bixbyite dysprosium sesquioxide, B_O center by r2SCAN with HSE06 band edges (remark: further charges may be stable) => unpaired electron number in the q = +3 state 0.00, unpaired electron number in the q = +2 state 1, unpaired electron number in the q = 0 state 1, unpaired electron number in the q = -1 state 0.00, unpaired electron number in the q = -2 state 1, unpaired electron number in the q = -3 state 0.00
NdOCl [P4/nmm], O on Cl's site by r2SCAN with HSE06 band edges => unpaired electron number in the q = +2 state 1, unpaired electron number in the q = +1 state 0.00, unpaired electron number in the q = 0 state 1, unpaired electron number in the q = -1 state 0.00